{"compound": "HfMg2O6Sb", "space_group": "#146", "method": "SevenNet-0 (machine-learned potential)", "atomic volume [Å^3/atom]": 12}